{"formula": "Hf2BN", "sg": "Cmcm, no. 63", "xc": "DFT (r2SCAN)", "interband ε2 (0.5 eV)": 50, "interband ε2 (0.75 eV)": 42, "interband ε2 (1 eV)": 33, "interband ε2 (1.25 eV)": 27, "interband ε2 (1.5 eV)": 28, "interband ε2 (2 eV)": 16}
{"formula": "Ir2PtB2", "sg": "I4/mmm, no. 139", "xc": "DFT (r2SCAN)", "interband ε2 (3 eV)": 12, "interband ε2 (5 eV)": 9.7}
{"formula": "SbTeSe3", "sg": "P2_1/m, no. 11", "xc": "r2SCAN+rVV10", "interband ε2 (0.5 eV)": 32, "interband ε2 (0.75 eV)": 13, "interband ε2 (1 eV)": 25, "interband ε2 (1.25 eV)": 25, "interband ε2 (1.5 eV)": 19, "interband ε2 (2 eV)": 9.0}
{"formula": "La3Ga4Si2", "sg": "C2/m, no. 12", "xc": "DFT (r2SCAN)", "interband ε2 (0.5 eV)": 13, "interband ε2 (0.75 eV)": 16, "interband ε2 (1 eV)": 22, "interband ε2 (1.25 eV)": 28, "interband ε2 (1.5 eV)": 33, "interband ε2 (2 eV)": 17}
{"formula": "TiNi7", "sg": "Fm-3m, no. 225", "xc": "DFT (r2SCAN)", "interband ε2 (0.5 eV)": 79, "interband ε2 (0.75 eV)": 67, "interband ε2 (1 eV)": 63, "interband ε2 (1.25 eV)": 57, "interband ε2 (1.5 eV)": 39, "interband ε2 (2 eV)": 27}
{"formula": "TbRh2Ge2", "sg": "I4/mmm", "xc": "DFT (r2SCAN)", "interband ε2 (3 eV)": 9.8, "interband ε2 (5 eV)": 8.6}
{"formula": "Sc3IrIn2", "sg": "Cmmm", "xc": "DFT (r2SCAN)", "interband ε2 (3 eV)": 17, "interband ε2 (5 eV)": 10}
{"formula": "SrAt3", "sg": "P21/m", "xc": "r2SCAN+rVV10", "interband ε2 (0.5 eV)": 0.00, "interband ε2 (0.75 eV)": 0.00, "interband ε2 (1 eV)": 0.00, "interband ε2 (1.25 eV)": 0.06, "interband ε2 (1.5 eV)": 0.27, "interband ε2 (2 eV)": 0.29}